{"compound": "phosphorus substituting for nickel at the Σ5 (210)[001] symmetric tilt grain boundary in fluorite NiSi2", "system": "area per solute atom of 1.30 nm²", "method": "RPBE", "remark": "not checked against measurements; a lower, rearranged form isn't counted", "E_seg,min (from a substitutional site in bulk NiSi2, negative if bound) [eV]": -1.37}
{"compound": "Cl substituting for Si at the coincidence interface of Si-terminated NiSi2(111) with Ti-terminated TiN(111)", "system": "interfacial solute density of one atom per 0.88 nm², 7:12 surface cells in coincidence at 10.9°, TiN side strained by -2.8% and -2.8%", "method": "RPBE", "remark": "not checked against measurements; an idealized interface, with no sites tried inside the TiN", "E_seg,min (from a substitutional site in bulk NiSi2, negative if bound) [eV]": -1.33}